Computed values

- W4Mo3 (space group R-3m): DFT-PBEsol atomic volume 15.5 Å³ per atom
- ZrCo2Sb2 (space group P-3m1), at 3 gigapascals: DFT-r2SCAN ΔV/V_0 -2.256 %
- Co7Pd2 (space group P-31m): PET-OMat-S (machine-learned potential) lowest Γ-point phonon frequency excluding acoustic modes (imaginary reported as negative) 96.80 cm^-1
- W2Sn3S6Se4 (space group P3m1): rev-vdW-DF2 ΔH_f -0.37 eV per atom
- HfOBr2 (space group R3m), at 0.5 GPa: HSE06+D3 computed band-gap energy 3.47 eV
- Au6InSn (space group Cmmm), strained +2.25% in shear between [100] and [010]: PET-OMat-S (machine-learned potential) strain energy 0.458 meV per atom, σ_shear 0.336 GPa
- K2MgIBr3 (space group Immm), at 1.5 gigapascals: SCAN0 computed direct gap E_g,dir 6.103 eV, median optical excitation energy 10.28 eV
- ordered Ba1.5Sr0.5GeO4 (space group Amm2), strained +1.5% in shear between [100] and [010]: mBJ CBM effective mass 0.51 m_e
- PtRuNiSi3 (space group Pm): DFT-HSE06 electronic density of states near the Fermi level (within about 0.4 eV) 0.160 states/eV per atom
- Ti2VW3 (space group P4/mmm): MACE-MPA-0 (machine-learned potential) incompressibility 180 GPa
- ordered Cs0.5K0.5GeAs (space group P3m1): DFT-r2SCAN atomic volume 29.3 Å³ per atom
- RuCo2Ni2Si10 (space group R3m), +2.4% uniaxial deformation along [0001]: SevenNet-l3i5 (machine-learned potential) atomic volume 13.4 Å³ per atom